DFT results

When S on N's site next to a vacancy of Al in wurtzite AlN (P63mc) (charge +1, spin 3/2, about Cs symmetry, nucleus: Al with 4 N at 1.88 to 1.89 Å, 1.88 Å from the atom with the most spin, mean of 2 alike, the lower in isotropic coupling's size of 2 such) is calculated with DFT-HSE06 (remark: the ground state is unsure), the quadrupole coupling eQVzz/h of ²⁷Al is 3.96 MHz, the field-gradient asymmetry η is 0.04, the net spin on the atom (in its Voronoi cell) is 0.001 electrons, the net s spin on the atom (in its PAW sphere) is -0.003 electrons, the net p spin on the atom (in its PAW sphere) is -0.005 electrons and the net d spin on the atom (in its PAW sphere) is 0.004 electrons.
We ran r2SCAN ΔSCF on r2SCAN+rVV10 geometries on a C atom (bonded to 3 H and C; one of 2 alike) of intact adsorbed Ru(EtCp)2 on bare monoclinic HfO2(001) (coverage 0.95 per nm²) (remark: its lab check passed, but had no case like this; the surface is metastable, as it has a lower form; partly dissociated, with a bond stretched by over 18%; a bond of the surface opens) and found that its core-level C 1s binding energy (from the vacuum level of the adsorbate-free surface, calibrated to one measured line) is 290.23 eV.
We ran ωB97M-V/SMD//B3LYP-D4 on the cleavage of the Si–O bond in the borosilicate glass model cluster Si(OH)$_{3}$–OB(OH)$_{2}$ by aqueous H$_{3}$PO$_{4}$ in the presence of H$_{3}$O⁺ (3 further explicit waters, etchant at 1 mol/L, its parts already together, associative path) (remark: this method missed its lab check) and found that its Gibbs energy of the reactant complex relative to the separated reactants (25 °C) is 31.6 kJ/mol, its Gibbs energy of the first transition state relative to the separated reactants (Si-O forms, 25 °C) is 57.6 kJ/mol, its Gibbs energy of the first intermediate relative to the separated reactants (adduct, 25 °C) is 47.0 kJ/mol, its Gibbs energy of the second transition state relative to the separated reactants (H transfer, 25 °C) is 65.9 kJ/mol, its Gibbs energy of the second intermediate relative to the separated reactants (adduct, 25 °C) is 57.8 kJ/mol and its Gibbs energy of the third transition state relative to the separated reactants (Si-O breaks, 25 °C) is 59.6 kJ/mol.
When an extra Mo atom in amorphous Al3O3N (charge 0, mean over cells' lowest sites) is calculated with DFT-r2SCAN (remark: not checked against measurements; a learned potential made the glass), the solution energy (against bulk Mo) is 4.25 eV and the solution energy (against a free Mo atom) is -1.37 eV.
When the transition state in the aqueous cleavage of the Sn-O bond of SnF3-OSi(OH)3 (a cluster model of a silicate of Sn) by acid hydrolysis with H3O⁺ (3 further explicit waters, etchant at 1 mol/L, hydrolysis; at this point: Sn-O breaks) is calculated with B3LYP-D4/C-PCM, the Sn-O distance (bond to the leaving group) is 2.659 Å and the magnitude of the imaginary frequency is 63 cm-1.
We ran DFT-r2SCAN on α-In$_{2}$Se$_{3}$-type Al$_{2}$S$_{2}$Se QL, atomic order S-Al-S-Al-Se (bottom first) (relaxed from a polar start, fourfold metal below and sixfold above) (remark: not checked against measurements) and found that its lattice constant is 3.639 Å, its thickness between its outer atomic planes is 5.89 Å, its height of the middle anion above the metals' mean is 0.335 Å, its out-of-plane 2D polarization (positive upward) is -19.16 pC/m and its electrostatic potential step (vacuum above minus below) is -2.164 V.
When the ligand transfer F* + AlH(CH3)2 → H* + AlF(CH3)2, which hands H to a top La atom (originally bonded to 9 F) on (0001) LaF$_{3}$ (1.33 nm² cell) is calculated with ωB97M-V//r2SCAN+rVV10 (remark: not checked against measurements; a ligand lies under the surface in that form), the reaction energy (from the separated reactants to the separated products, in the surface's lowest form found) is 0.39 eV.
We ran harmonic transition-state theory on r2SCAN+rVV10//rev-vdW-DF2 on the reaction AlH(acac)* → AlH* + acac* on Al/Cu-terminated η2-CuAl(001) (axes b < c < a) (acac: acetylacetonate) (remark: the same calculation in rev-vdW-DF2 missed its lab check on barriers; a much lower path may exist; DFT didn't follow the whole path) and found that its log10 of the forward rate constant in s⁻¹ (200 °C) is -3.9, its log10 of the forward rate constant in s⁻¹ (300 °C) is -0.6, its log10 of the forward rate constant in s⁻¹ (400 °C) is 1.7 and its log10 of the backward rate constant in s⁻¹ (300 °C, per site at unit coverages) is 6.1.
We ran LAK on r2SCAN geometries on an O atom (bonded to 2 In and 1 Ga; 3.87 Å from the defect) at interstitial H (charge +1; as a hydroxyl; nearest metals In at 2.6 Å, In at 2.6 Å, Ga at 2.6 Å, Ga at 2.7 Å and In at 3.0 Å) in amorphous InGaZnO_x (In/Ga/Zn molar ratio 3/2/1) (remark: such values missed their lab check; a learned potential made the glass) and found that its quadrupole coupling C_Q of ¹⁷O is 4.83 MHz.
When the reaction SiH2Cl2* → SiH2Cl* + Cl* on Si-terminated NiSi2(111) precovered with 5.2 CH2CHCH2 per nm² (1.15 nm² cell) is calculated with rev-vdW-DF2 (remark: the layer has a lower arrangement that the search missed; the surface itself rearranges; the layer rearranges into a higher form than its reference, and a lower one may exist; the search may have missed a lower arrangement of the layer; the barrier may be too low, as DFT didn't follow the whole path), the Cl-Si distance in the transition state (breaking bond) is 2.93 Å, the magnitude of the transition state's imaginary frequency (rigid slab) is 76 cm-1, the net Bader charge on the adsorbate in the transition state is -0.66 e and the zero-point correction to the forward barrier is -0.08 eV.
We ran PBE0-D3(BJ)//ωB97X-D3(BJ) on the post-reaction complex of the ligand exchange PtHCl(CO)$_{2}$ + AlH$_{3}$ → PtH$_{2}$(CO)$_{2}$ + AlH$_{2}$Cl in the gas phase (singlet) (remark: not checked against measurements) and found that its enthalpy at 298 K relative to the separated reactants is -195.1 kJ/mol.
We ran DFT-HSE06 on the Ga_As centre near the interface of Al$_{2}$O$_{3}$-capped In$_{0.5}$Ga$_{0.5}$As(110) (0.7 Å into the In0.5Ga0.5As from interface 1, the upper (110) face of In0.5Ga0.5As against Al2O3, at a site bonded to 1 Al + 2 Ga + 1 In) (remark: one site in one model) and found that its net spin moment (charge state +1) is 1 μB, its length of the Ga atom's shortest bond, to O (charge state +1) is 1.967 Å, its intrinsic atomic orbital (IAO) charge of the Ga atom (charge state +1) is 0.12 e and its largest Hirshfeld spin of one atom, on Ga (charge state +1) is 0.27 μB.
When the reaction Ni(Me-amd)2* → Ni(CH3NC(CH3)NCH2)(Me-amd)* + H* on Ni(111) (Me-amd: N,N'-dimethylacetamidinate) is calculated with RPBE//rev-vdW-DF2 (remark: the reactant is unbound in this method, so this means little), the activation barrier from the adsorbed reactant is 0.75 eV.
When an O atom (bonded to 1 Ga and 3 Zn at 1.85 to 2.13 Å) in amorphous Ga-Zn oxide (Ga:Zn = 1:2) (defect-free, quenched sample 4) is calculated with LAK on r2SCAN geometries (remark: such values missed their lab check; a learned potential made the glass), the quadrupole coupling C_Q of ¹⁷O is -2.12 MHz.
We ran HSE06 on r2SCAN geometries on an O atom (bonded to 1 In and 2 Ga; to 2 In and 1 Ga without the defect; 3.35 Å from the defect) at interstitial H (charge -1; as a hydroxyl; nearest metals Ga at 2.5 Å, In at 2.7 Å, Ga at 3.1 Å, In at 3.2 Å and Ga at 3.2 Å) in amorphous In-Ga oxide (In:Ga = 1:2) (remark: such values missed their lab check; a learned potential made the glass; the structure isn't a minimum in HSE06; metals trap two of the electrons, and in HSE06 such forms are almost never as stable as charge +1; includes a lasting rearrangement of the glass) and found that its quadrupole coupling C_Q of ¹⁷O is 5.55 MHz.
We ran r2SCAN with HSE06 band edges on a substitutional platinum impurity at the cerium site in ceria (cerium dioxide) (Fm$\bar{3}$m) (remark: a further charge may be stable) and found that its highest stable charge is 6 e and its lowest stable charge is -2 e.